Computed values

Task: estimate the HSE06-D3(BJ)//r2SCAN+rVV10 result for the reaction GaCl3 → GaCl2* + Cl* at a full inhibitor layer of (dimethylamino)trimethylsilane (bound by SiMe3(NMe2) + H* → SiC3H9* + C2H7N; 2.5 per nm²), less one molecule per cell, on a-HfO2 slab with 6.7 surface OH per nm² (1.19 nm² supercell) (remark: not checked against measurements; one patch of a glass that a learned potential made).
Answer: ΔE_rxn (separated reactants → adsorbed products) -2.30 eV